Q: What does DFT-HSE06 give for the (100) surface of MgZn2S3 in Cmc21 (11.6 Å film)?
A: The surface energy is 0.41 J/m².

Q: What does DFT-PBEsol give for the ordered PbS0.5Se0.5 (101) surface in I4_1/amd (10.7 Å thick)?
A: The ionization energy is 4.49 eV.

Q: What does r2SCAN+rVV10 give for the La6NO5 (010) surface in C2/m (16.3 Å thick)?
A: The density of states within about 0.2 eV of the Fermi level is 0.559 states/eV per atom.

Task: estimate the DFT-r2SCAN result for the Sc3Te4 (001) surface in C2/m (6.3 Å thick).
Answer: density of states within about 0.2 eV of the Fermi level 0.542 states/eV per atom

Task: estimate the DFT-PBEsol result for the IrNi5Zn4 (110) surface in P4/mmm (5.6 Å thick).
Answer: work function 4.80 eV

Q: What does TPSS give for Sr3PtAlIn2Sn2 in Amm2 (remark: doubtful: it includes the strain energy of another functional's geometry)?
A: The energy of mixing from Sr3PtIn3Sn2 and Sr3PtAl3Sn2 in the P-62m structure is -0.752 meV/atom.

Q: What does PBEsol+D3(BJ) give for the Li_Zn defect (site 3 of 5) in CdZn5S3Se3 in Cm (1 out of 15)?
A: The calculated widest gap near the Fermi level is 1.622 eV and the calculated gap between filled and empty levels is 0.000 eV.

Task: estimate the PET-OMat-S (machine-learned potential) result for a neutral Br vacancy in KSrBr3 in R-3 (30-atom cell, from the pure elements).
Answer: formation energy 3.81 eV

Task: estimate the DFT-r2SCAN result for ordered AgAl0.5Ga0.5S0.5Te1.5 in P1.
Answer: bulk modulus 50 GPa

Q: What does PET-MAD-S 1.6 (machine-learned potential) give for the (001) surface of Mo3Pd2N in P4132 (5.1 Å film)?
A: The surface energy is 2.83 J/m².

Task: estimate the DFT-r2SCAN result for Pd7Ge in Fm-3m.
Answer: density of states within about 0.4 eV of the Fermi level 1.090 states/eV per atom

Q: What does SevenNet-0 (machine-learned potential) give for RbNaCdSe2 in Cccm?
A: The shear modulus (Hill average) is 5.12 GPa, the Young's modulus (Hill average) is 13.65 GPa, the highest zone-centre vibration of the computed cell is 185.2 cm⁻¹, the Poisson's ratio (Hill average) is 0.334, the longitudinal speed of sound in a polycrystal is 2.273 km/s and the transverse speed of sound in a polycrystal is 1.136 km/s.

Task: estimate the DFT-PBEsol result for SmRu2Si2 in I4/mmm.
Answer: volume 16.8 Å³ per atom

Task: estimate the DFT-PBEsol result for Sc3NiC4 in Immm.
Answer: density of states within about 0.2 eV of the Fermi level 0.281 states/eV per atom

Task: estimate the DFT-r2SCAN result for the ordered W0.5Mo0.5GeSi (110) surface in P4/mmm (9.2 Å thick).
Answer: density of states within about 0.2 eV of the Fermi level 0.508 states/eV per atom

Task: estimate the vdW-DF result for vanadium(IV) oxide(R).
Answer: density of states within about 0.4 eV of the Fermi level 0.521 states/eV per atom, spin polarisation near the Fermi level 90.60 % and largest spin moment on one atom 1.025 μB